Calculated properties

SiO2 on 4H-SiC(11-20), Si atom (bonded to 3 O at 1.58 to 1.68 Å and 1 Si at 2.33 Å; 1.4 Å from the defect's centre; 1.6 Å into the amorphous SiO2 from the interface) at an O vacancy (charge 0; 2.0 Å into the amorphous SiO2 from the interface) in a stack / PBEsol ΔSCF on HSE06 geometries (remark: atoms' shifts narrowly missed their lab check; one small model of the interface; the frozen core made Si's shifts 12% too large in test molecules; includes this model's interface dipole) / Si 2p XPS chemical shift from the mean binding energy in the defect-free 4H-SiC interior 1.11 eV / initial-state Si 2p CLS vs. the mean line of the defect-free 4H-SiC interior 0.45 eV / screening contribution to the Si 2p binding-energy shift, referenced to the average peak position inside the 4H-SiC without the defect 0.66 eV
Ni3Al (space group Pm-3m), randomly placed interstitial O atoms, 2.9 per 100 lattice sites, begun with parallel moments, atoms at rest, averaged over directions, two spin channels in parallel / PBEsol + Kubo-Greenwood (remark: not checked against measurements; spin mixing could raise it; any ferromagnetism of this host is weak, and may not be real) / ρ0 84.5 μΩ cm / specific residual resistivity of the defects ρ0/c 29 μΩ cm per % of sites
surface of amorphous InGaZnO4, initially bare, where 7.7 O per nm² are each replaced by 2 F, recoil ejection of InF from the surface, kick along the outward normal to the group InF as a whole with ligands that it shared with its neighbours, which has 2 In-O, 3 In-F and 1 F-Zn bonds to the surface and whose In lies 1.78 Å below the highest atom, 1.16 nm² cell at 0 K / r²SCAN (remark: a learned potential made the glass) / mean d_In-O to the surface prior to the kick 2.14 Å / mean d_In-F to the surface prior to the kick 2.20 Å / F–Zn bond length to the surface before the recoil 2.05 Å / length of the group's internal In-F bond before the kick 2.06 Å / pre-recoil total Bader charge of the fragment 1.36 e / net atomic charge from Bader analysis of the In atom about to be kicked 2.09 e
Ti (space group P63/mmc), free-standing 0.78 nm diameter [10-10] nanowire, 14 atoms per repeat, 300 K, current along the wire / RPBE on rescaled r2SCAN geometries (remark: not checked against measurements; partly reconstructed from the ideal cut; a lower magnetic state may have been missed; functionals differ widely on its moments) / Sharvin conductance at a Fermi-level offset of -0.2 eV 7.35 G₀ / Sharvin conductance at a Fermi-level offset of -0.1 eV 5.26 G₀ / Sharvin conductance at a Fermi-level offset of +0.1 eV 6.16 G₀ / Sharvin conductance at a Fermi-level offset of +0.2 eV 6.01 G₀
amorphous Ta50N32O18 with one added Pd atom, largest interstitial voids as initial sites, relaxed, arithmetic mean over sites / PBEsol on r2SCAN geometries (remark: the same calculation in r2SCAN missed its lab check; a learned potential made the glass; the glass settled further at some sites; other atoms move most in some hops; single hops understate the barrier to diffusion) / min Em (single hop) 1.32 eV / saddle-point energy of the lowest-barrier hop relative to bulk Pd 2.19 eV
(V_O + F) near the interface of polar-oriented GaN with overlying SiO2, 1.2 Å into amorphous SiO2 from interface 1 (Ga face, (0001), of GaN) / r²SCAN (remark: one site in one model; one charge is only metastable; includes a wider rearrangement of the stack; the same calculation in HSE06 missed its lab check) / E(+1/-1) − EV, with EV of GaN 2.39 eV / E(0/-1) − EV, with EV of GaN 2.39 eV
MgCl2(10-14), ligand transfer Cl* + CH3COOH → CH3COO* + HCl, which hands CH3COO to a top Mg atom (originally bonded to 5 Cl), 1.56 nm² cell / transition-state theory on HSE06-D3(BJ)//r2SCAN+rVV10 (remark: r2SCAN+rVV10 missed its lab check on barriers; the products lie above the transition state) / lg(r/s⁻¹) per free surface site at 250 °C, starting from the gas at a pressure of 1 Torr 3.5 / lg(r/s⁻¹) per free surface site at 350 °C, starting from the gas at a pressure of 1 Torr 3.1 / base-10 logarithm of the forward rate constant in s⁻¹ at 150 °C, with the adsorbed state as the initial state 3.5 / base-10 logarithm of the forward rate constant in s⁻¹ at 250 °C, with the adsorbed state as the initial state 5.3 / base-10 logarithm of the forward rate constant in s⁻¹ at 350 °C, with the adsorbed state as the initial state 6.5
rutile GeO2 (space group P42/mnm), Ir on Ge's site, charge +1, spin 1, about D2h symmetry, nucleus: Ge with 6 O at 1.87 to 1.95 Å, 3.47 Å from the atom with the most spin, mean of 4 alike / PBEsol on HSE06 geometries (remark: the isotropic part lacks core polarization) / isotropic hyperfine coupling A_iso of the ⁷³Ge nucleus 1.10 MHz / b(⁷³Ge) (hyperfine tensor with A∥ = a + 2b) -0.02 MHz
homogeneous gas-phase protolytic reaction between Ti(OH)3Cl and H2O producing Ti(OH)4 and HCl / ωB97X-D3(BJ) / Ti–O internuclear separation for the new bond in the first-listed product 1.80 Å / Ti–O Mayer bond order in the first product (new bond) 1.05 / Hirshfeld charge q(Ti) in the first product 0.70 e / newly formed H–Cl bond distance in product 2 1.28 Å / second-product Mayer bond order for the newly created H–Cl bond 0.99
gaseous GeCl3(hfac), name: trichloro(hexafluoroacetylacetonato)germane / binary-encounter-Bethe (BEB) theory on Hartree-Fock orbitals with an ωB97M-V threshold (remark: this method missed its lab check) / maximum total ionisation cross section by electron impact 24.9 Å²
regular O atom near the interface of Al2O3 on cation-terminated In0.5Ga0.5As(001), 1.5 Å into the amorphous Al2O3 from interface 2, the lower cation-terminated (001) face of In0.5Ga0.5As against Al2O3, total charge +1, reaction: H in a bond of the channel → H on the interface's O / r2SCAN + transition-state theory with a kT/h prefactor (remark: one path at one site in one model; the bonds that change differ from those named; not checked against measurements) / common logarithm of the forward rate coefficient in s⁻¹, with zero-point correction, at 125 °C 2.3 / common logarithm of the forward rate coefficient in s⁻¹, with zero-point correction, at 400 °C 6.9
amorphous indium gallium oxide with an atomic In:Ga ratio of 1:1, In atom (bonded to 4 O; 3.32 Å from the defect) at an O vacancy with one H 2.1 Å away (charge -1; as H on metal; the missing O was bonded to 1 In and 2 Ga; the metals nearest to the vacant site are Ga at 1.4 Å, In at 1.7 Å, Ga at 2.5 Å, Ga at 3.4 Å and Ga at 3.4 Å) / r²SCAN (remark: such values missed their lab check, which had only other elements; a learned potential made the glass; the structure isn't a minimum in HSE06; metals trap two of the electrons, and in HSE06 such forms are almost never as stable as charge +1) / ¹¹⁵In nuclear quadrupole coupling constant (C_Q) -351 MHz / asymmetry parameter η of the electric field gradient tensor 0.45